Simulation summary

[DFT-HSE06] Heusler AlCo2Ta (110), 6.2 Å film: calculated electronic band gap = 0.00 eV
[DFT (LDA)] V4TiTaHf2Ge4 (space group Amm2) (remark: doubtful: it includes the strain energy of another functional's geometry): excess enthalpy over a mechanical mixture of Cmcm HfTiV2Ge2 and Cmcm HfTaV2Ge2 = -8.838 meV per atom
[DFT-HSE06] BiAgSrBa (110) (space group F-43m), 8.6 Å film: mean nearest-neighbour (NN) spacing = 3.495 Å, z_max − z_min of the slab's atomic positions = 5.989 Å, shortest interatomic distance = 3.438 Å
[DFT-r2SCAN] HgMg3S4 (space group Cmmm), S_Hg^0, 32-atom cell, from the pure elements: formation energy = 1.90 eV
[DFT-HSE06] FePt2Ni (space group P4/mmm), Ge substituting for Fe, 1 in 8 (remark: doubtful: the cell isn't fully relaxed): substitution energy = 0.04 eV
[DFT-r2SCAN] Al2Ga2AsSb3 (space group Cm), v_Sb^0 (site 3 of 6), 48-atom cell: average outward movement of the atoms coordinating the defect site = -0.506 Å, largest host-atom relaxation distance = 0.839 Å
[vdW-DF-cx] xifengite (Fe5Si3), Ir_Si, 1 in 12 (remark: doubtful: the cells may differ in a second way, such as a distortion that only some of them made, so their differences needn't come from the stated change): density of states N(E) averaged over approximately EF ± 0.4 eV = 0.878 states/eV per atom, degree of spin polarisation around EF = -40.50 %, total spin moment ms of the cell = 35.62 μB, maximum site-projected spin moment = 2.580 μB
[DFT-PBEsol] RbSnInCl6 (space group P312), (11-20) surface, 14.1 Å film: conduction band minimum below the vacuum level = 3.73 eV
[DFT-PBEsol] AuRh2La2 (space group P2/m): bulk modulus B0 = 91 GPa
[DFT-PBEsol] Hf2Sc2N3 (space group P-1), v_Hf^0, 28-atom cell: density of states N(E) averaged over approximately EF ± 0.4 eV = 0.343 states/eV per atom
[DFT-r2SCAN] PbCa2Br6, S_Br (next to 1 Ca and 2 Pb) in a sheet, 1 in 18: E_vac − E_VBM = 6.87 eV
[DFT-PBEsol] Sn3Pb5Te8 (space group Cmmm), v_Pb^0 (site 1 of 3), 32-atom cell, from the pure elements: formation energy = 1.70 eV
[DFT-r2SCAN] MgFr2F4 (100) (space group I4/mmm), 4.2 Å film: conduction band minimum below the vacuum level = 0.75 eV
[DFT-r2SCAN] CuPdPtFe (space group I-4m2), Cu_Fe^0, 32-atom cell: average outward movement of the atoms coordinating the defect site = -0.003 Å, largest host-atom relaxation distance = 0.017 Å
[BEEF-vdW] RhMo2Ti2 (110) (space group I4/mmm), 8.8 Å film (remark: doubtful: it includes the strain energy of another functional's geometry): surface energy = 2.43 J/m2
[DFT-PBEsol] La5CSe4 (space group I4): density of states N(E) averaged over approximately EF ± 0.4 eV = 0.465 states/eV per atom
[DFT-r2SCAN] ScNbC2 (space group P63/mmc), La substituting for Sc, 1 in 8 (remark: doubtful): substitution energy = 3.28 eV
[DFT-PBEsol] CuZr6As2 (10-10) (space group P-62m), 12.8 Å film: workfunction = 3.72 eV
[optPBE-vdW] CdAl2Ga6Pd6 (space group R-3): V/N = 17.3 Å³ per atom
[PBEsol+DMFT] Co3Ru2, (001) thin film, about 13 Å thick ({110} on the underlying cubic axes), with Cu for the outermost Ru: maximum long-time d-shell magnetic moment in the paramagnetic phase = 1.111 μB, maximum short-time (τ = 0) d-shell moment = 1.710 μB, QP mass enhancement = 2.422
[r²SCAN+SOC] Zn9Mg2Ca (space group C2/m), Al_Zn (site 2 of 3), 1 in 27: density of states N(E) averaged over approximately EF ± 0.4 eV = 0.264 states/eV per atom
[DFT-r2SCAN] Zn2CdO3 (space group Pm), v_Cd^0 (site 1 of 2), 24-atom cell: calculated widest band gap in the vicinity of the Fermi level = 0.720 eV, calculated E_LUMO − E_HOMO = 0.000 eV
[rSCAN] NiAl2 (space group Fm-3m): V/N = 14.8 Å³ per atom
[vdW-DF-cx] ZnVSrF6 (11-20) (space group P312), 8.1 Å film: conduction band minimum below the vacuum level = 2.52 eV
[vdW-DF] PtTaTe5 (space group Cmcm), Te_Pt^0, 42-atom cell (remark: doubtful): density of states N(E) averaged over approximately EF ± 0.4 eV = 0.338 states/eV per atom
[DFT-r2SCAN] In5AgTe8 (space group P-42m), I_Te (next to 1 Ag and 2 In), 1 in 16: lattice parameter along the a axis = 6.358 Å, c-axis length = 12.70 Å, average distance from the impurity site to the 3 nearest atoms = 3.010 Å, relative change in mean atomic volume = 1.827 %
[HSE06+D3] YFBr2 (space group P63/mmc), isolated sheet, 2 layers: mean nearest-neighbour (NN) spacing = 2.637 Å, vertical distance between the top and bottom atoms = 11.09 Å, average spacing between adjacent layers = 7.242 Å
[PET-OMAD-S (machine-learned potential)] Sn2Al3RuY3 (space group P31m), v_Sn^0, 27-atom cell, from the pure elements: formation energy = 2.23 eV
[HISS] Sc3Cu2Zn (space group P-3m1), neutral Zn-on-Cu antisite (site 1 of 3), 36-atom cell: density of states N(E) averaged over approximately EF ± 0.4 eV = 0.494 states/eV per atom
[DFT-r2SCAN] AgYMg2 (space group Cmcm): density of states N(E) averaged over approximately EF ± 0.4 eV = 0.582 states/eV per atom
[SOGGA] TaRh (space group Pmma), W substituting for Ta (site 1 of 2), 1 in 12: density of states N(E) averaged over approximately EF ± 0.4 eV = 0.791 states/eV per atom
[DFT-HSE06] AlIn2 (001) (space group C2/c), 8.9 Å film: calculated electronic band gap = 0.00 eV